DFT results

ωB97M-V/C-PCM//B3LYP-D4 predicts that the aqueous cleavage of the Si-F bond of Si(OSiH3)3-F (a cluster model of fluorinated SiO2) by acid hydrolysis with H3O⁺ (3 further explicit waters, etchant at 1 mol/L, associative path) (remark: this method missed its lab check; probably too high, as the hydronium must stay beside the bond) has a ΔGRC relative to isolated reactants (T = 25 °C) of 53.9 kJ mol⁻¹, a free energy of the Si–O bond-forming transition state TS1 relative to the isolated reactants at 25 °C of 86.6 kJ mol⁻¹, a ΔG of the adduct intermediate with respect to the separate reactants at 25 °C of 87.9 kJ mol⁻¹, a Gibbs free energy ΔG at 25 °C of the second transition state, involving cleavage of the Si–F bond and 2 hydrogen transfers, referenced to infinitely separated reactants of 120.4 kJ mol⁻¹ and a ΔGPC relative to isolated reactants (T = 25 °C) of 84.7 kJ mol⁻¹.

LC-ωPBE-D3(BJ)/SMD//B3LYP-D4 predicts that NH₄⁺-assisted cleavage by F⁻ of the Si–O bond in a SiF₃-OSiH₃ cluster representing SiO₂ in water (associative reaction path, 1 M etchant as a preformed complex, 3 added explicit waters) (remark: this method missed its lab check) has a ΔGRC relative to isolated reactants (T = 25 °C) of 35.2 kJ mol⁻¹, a ΔG of the first intermediate (adduct) vs. separated reactants at 25 °C of -24.7 kJ mol⁻¹, a G(TS2) − ΣG(isolated reactants) for the Si–O bond-forming step at 25 °C of -5.1 kJ mol⁻¹, a Gibbs free energy change from the separated reactants to the second intermediate, an adduct, at 25 °C of -21.4 kJ mol⁻¹, a Gibbs free energy of TS3 (3 H transfers) relative to the separated reactants at 25 °C of 6.7 kJ mol⁻¹ and a ΔG(separated reactants → adduct IM3) at 25 °C of -1.0 kJ mol⁻¹.

ωB97M-V/SMD//B3LYP-D4 predicts that Si(OSiH₃)(OH)₂–OSiH₃ + H2O (aqueous Si–O cleavage assisted by NH₃, SiO₂ cluster model) (3 additional explicit water molecules, 1 M etchant, associative mechanism) (remark: this method missed its lab check) has a ΔGRC relative to isolated reactants (T = 25 °C) of 11.7 kJ mol⁻¹, a ΔG‡(TS1) vs. separated reactants (Si–O formation + H transfer, 25 °C) of 54.2 kJ mol⁻¹, a ΔG of the adduct intermediate with respect to the separate reactants at 25 °C of 35.0 kJ mol⁻¹, a Gibbs energy of the Si–O cleavage transition state (TS2) at 25 °C measured from the reactants at infinite separation of 67.5 kJ mol⁻¹ and a ΔGPC relative to isolated reactants (T = 25 °C) of 22.8 kJ mol⁻¹.

LC-ωPBE-D3(BJ)/SMD//B3LYP-D4 predicts that the cleavage of the Si–H bond in SiH(SiH₃)₂-H (Si cluster model) by aqueous HF₂⁻ (2 additional explicit water molecules, 1 M etchant, associative mechanism) (remark: this method missed its lab check) has a ΔGRC relative to isolated reactants (T = 25 °C) of 29.6 kJ mol⁻¹, a free energy of the Si–F bond-forming transition state TS1 relative to the isolated reactants at 25 °C of 74.8 kJ mol⁻¹, a ΔG of the adduct intermediate with respect to the separate reactants at 25 °C of 69.8 kJ mol⁻¹, a ΔG‡ of TS2 (Si–H scission with H transfer, 25 °C) measured from the separated reactants of 82.5 kJ mol⁻¹ and a ΔGPC relative to isolated reactants (T = 25 °C) of -39.0 kJ mol⁻¹.